[r2SCAN] trigonal GaPtSc (#157), Ge substituting for Ga (GeGa), on 1 of 9 sublattice sites: substitution energy = 0.00 eV
[r2SCAN] rhombohedral CdPbSeTe (#160), neutral Se-on-Pb antisite defect (SePb), 28-atom cell, μ_i = μ_i(pure element) (remark: doubtful: it includes the strain energy of another functional's geometry): formation energy = 2.16 eV
[r2SCAN] CdSnO3 (R3c): volume = 12.4 Å³ per atom
[r²SCAN+D3(BJ)] tetragonal V2S (#129), 2D sheet, 1 monolayer: cleavage energy = 0.91 J/m²
[r2SCAN] triclinic CuSc2S2Te2O14 (#2): volume = 13.2 Å³ per atom
[rVV10] rhombohedral Po2Bi2Se (#166), neutral Po-on-Se antisite defect (PoSe), 35-atom cell, μ_i = μ_i(pure element): formation energy = 0.72 eV
[r2SCAN] orthorhombic Cu5Au6Ni(001) surface (#71), slab thickness = 11.9 Å: work function = 4.91 eV
[HSE12+SOC] hexagonal yttrium disilicide (#191), Mg substituting for Y (MgY), on 1 of 8 sublattice sites: density of states within about 0.4 eV of the Fermi level = 0.429 states/eV per atom
[optB88-vdW] triclinic SnTiSe4 (#2), Hf substituting for Sn (HfSn), on 1 of 4 sublattice sites (remark: doubtful: it includes the strain energy of another functional's geometry): substitution energy = -3.64 eV
[r²SCAN+rVV10] YScInN3 (P4/nmm), (001) surface, 13.9 Å film: electron affinity = 2.61 eV
[HSE06] rhombohedral NbCu3S3Se (#160): calculated widest gap near the Fermi level = 2.471 eV, calculated gap between filled and empty levels = 2.471 eV
[mBEEF] tetragonal MnMgCs2Cl6 (#139), Te substituting for Cl (TeCl), on 1 of 18 sublattice sites: calculated gap between filled and empty levels = 0.000 eV
[r2SCAN] IrPdCuGa (F-43m): lattice constant a = 5.995 Å
[PET-OMat-S (machine-learned potential)] cubic Nb5Ta3 (#229): Poisson's ratio (Hill average) = 0.456, longitudinal speed of sound in a polycrystal = 4.134 km/s, transverse speed of sound in a polycrystal = 1.176 km/s, elastic Debye temperature = 151.6 K
[SG4] orthorhombic AlZr3N (#63), Pb substituting for Zr (PbZr) (14-fold site), 16.7% Pb doping: density of states within about 0.4 eV of the Fermi level = 0.604 states/eV per atom
[PBEsol] monoclinic Rb2HOCl(010) surface (#11), slab thickness = 8.8 Å: electron affinity = 1.45 eV
[HSE06] EuGa4 (I4/mmm), (100) surface, 4.3 Å film: work function = 4.14 eV
[PBEsol] orthorhombic BiGaSr (#62): calculated band gap = 0.00 eV
[r²SCAN-L] tetragonal AlInCu2Te4 (#82) (remark: doubtful: it includes the strain energy of another functional's geometry): formation energy = -0.37 eV per atom
[rev-vdW-DF2] monoclinic Bi4SrBaO8 (#8): formation energy = -1.87 eV per atom
[HISS] trigonal PbMnTeO6(11-20) surface (#149), slab thickness = 7.7 Å (remark: not the ground state): ionization potential = 8.14 eV
[r2SCAN] cubic NiRh3(111) surface (#221), slab thickness = 10.7 Å (remark: doubtful: it includes the strain energy of another functional's geometry): surface energy = 2.01 J/m²
[HSE06] monoclinic Nb3Sc2C4 (#12): density of states within about 0.4 eV of the Fermi level = 0.262 states/eV per atom
[r2SCAN] monoclinic Nb2TaK3O9 (#6), N substituting for O (NO) (site 3 of 9), on 1 of 18 sublattice sites: net spin moment of the cell = 1 μB, largest spin moment on one atom = 0.675 μB
[MACE-MPA-0 (machine-learned potential)] orthorhombic HgZn2CdSTe3 (#38): bulk modulus = 41 GPa
[DD-RSH-CAM] Cs2VF4 (I4/mmm) (remark: not the ground state): calculated widest gap near the Fermi level = 6.526 eV, calculated gap between filled and empty levels = 6.526 eV, largest spin moment on one atom = 2.494 μB
[r²SCAN+rVV10] tetragonal ZnLaPO (#129): formation energy = -2.11 eV per atom
[MVS] La2Rh3Co2B4 (Fmmm), neutral Rh-on-La antisite, 33-atom cell: density of states within about 0.4 eV of the Fermi level = 0.354 states/eV per atom
[HSE06] C14 Zn2Ti(10-10) surface, slab thickness = 4.3 Å (remark: doubtful): work function = 4.01 eV
[rMS-RPBEl] cubic PtCaSi(001) surface (#198), slab thickness = 6.3 Å: density of states within about 0.2 eV of the Fermi level = 0.541 states/eV per atom
[r2SCAN] rhombohedral Al2In6P7Sb (#160), neutral Sb-on-In antisite defect (SbIn) (site 4 of 6), cell size N_atoms = 48: mean outward shift of the defect site's first shell of neighbours = 0.137 Å, largest shift of a host atom = 0.336 Å
[HISS] Y4ZnGa3 (Imm2), (010) surface, 10.7 Å film: calculated band gap = 0.00 eV